Computed values

PET-OMAD-S (machine-learned potential) predicts that Al2Ga2P3N (space group Cm, no. 8) (2/2 superlattice) has a formation energy of -0.45 eV/atom.

DFT-PBE gives Sc2TaVAl2As2 (space group Pm) (1 + 1 superlattice) a volume of 17.2 Å³/atom.

PBE+D3(BJ) predicts that NbMoSe2S2 (space group P3m1, no. 156) (4/4 superlattice) has a density of states within about 0.4 eV of the Fermi level of 0.400 states/eV per atom.

PBE+D3(BJ) gives a sheet of Sb2Se2Te (two layers, parallel, Se over Se) a binding energy of the two layers of 0.227 J/m².